DFT results

| Formula | Case | Method | Remark | Result |
|---|---|---|---|---|
| wurtzite ZnO alloyed with Ca at 25% of the cation sites | (0001) film, biaxial strain ε = +1%, one Zn<sub>36</sub>Ca<sub>12</sub>O<sub>48</sub> quasirandom cell, lowest-lying unconstrained +P to −P path found, 48 f.u. | DFT (r2SCAN) | not checked against measurements | activation barrier for ferroelectric switching 39.7 meV per formula unit |
| wurtzite Al0.75Sc0.25N with Si on 6.25% of the cation sites and compensating vacancies on 2.08% of the cation sites | (0001) film at +2% biaxial strain, one quasi-random Al32Sc12Si3N48 cell, uniform polarization reversal through the layered hexagonal structure | HSE06 on r2SCAN+rVV10 geometries | not checked against measurements | activation barrier for ferroelectric switching 171.7 meV per formula unit |
| Zr-substituted wurtzite AlN (cation-site fraction 6.25%) with compensating cation vacancies (cation-site fraction 2.08%) | (0001) film, biaxial strain ε = +3%, one Al<sub>44</sub>Zr<sub>3</sub>N<sub>48</sub> quasirandom cell, lowest-lying unconstrained +P to −P path found, 48 f.u. | r2SCAN+rVV10 | not checked against measurements | activation barrier for ferroelectric switching 59.6 meV per formula unit |
| wurtzite GaN co-doped with Be (4.17% of cation sites) and Hf (4.17% of cation sites) | 0 GPa, one Ga<sub>44</sub>Be<sub>2</sub>Hf<sub>2</sub>N<sub>48</sub> quasirandom supercell, lowest of the unconstrained ferroelectric switching paths found, 48 formula units | r2SCAN+rVV10 | not checked against measurements | activation barrier for ferroelectric switching 114.6 meV per formula unit |
| La-substituted wurtzite Zn<sub>0.67</sub>Mg<sub>0.33</sub>O (cation-site fraction 4.17%) with compensating cation vacancies (cation-site fraction 2.08%) | zero stress, single Zn<sub>29</sub>Mg<sub>16</sub>La<sub>2</sub>O<sub>48</sub> SQS, homogeneous polarization switching via the nonpolar h-BN-like phase | HSE06 on r2SCAN+rVV10 geometries | not checked against measurements | activation barrier for ferroelectric switching 54.8 meV per formula unit |
| polar orthorhombic (Pca21) HfO2 with La on 6.25% of the cation sites and compensating vacancies on 1.56% of the O sites | (001) film at -3% biaxial strain, one quasi-random Hf30La2O63 cell, uniform polarization reversal through the tetragonal structure | DFT-PBEsol | not checked against measurements; the tetragonal structure is distorted | activation barrier for ferroelectric switching 73.5 meV per formula unit; ΔE between final and initial polarization states, E<sub>final</sub> − E<sub>initial</sub>, with dopants kept on their original sites 50.8 meV per formula unit; half the switched polarization along c 56.2 μC/cm² |
| ferroelectric orthorhombic (Pca2_1) HfO<sub>2</sub> with 3.12% uncompensated oxygen vacancies (per O site) | biaxially strained (0%) (111) film, Hf<sub>32</sub>O<sub>62</sub> cell, single-domain reversal with the polar and non-polar spacer layers swapping roles | DFT (r2SCAN) | not checked against measurements; another path to the same state is lower | activation barrier for ferroelectric switching 79.8 meV per formula unit |
| cation–anion codoped Pca2₁ Hf<sub>0.5</sub>Zr<sub>0.5</sub>O<sub>2</sub> (Al on 6.25% of cation sites, F on 3.12% of anion sites) | σ = 0, Hf<sub>15</sub>Zr<sub>15</sub>Al<sub>2</sub>O<sub>62</sub>F<sub>2</sub> SQS (one configuration), homogeneous P reversal through Pbcm, O anions traversing the metal planes | r2SCAN+rVV10 | not checked against measurements | activation barrier for ferroelectric switching 138.4 meV per formula unit; ΔE between final and initial polarization states, E<sub>final</sub> − E<sub>initial</sub>, with dopants kept on their original sites 2.8 meV per formula unit; half the switched polarization along c 71.8 μC/cm² |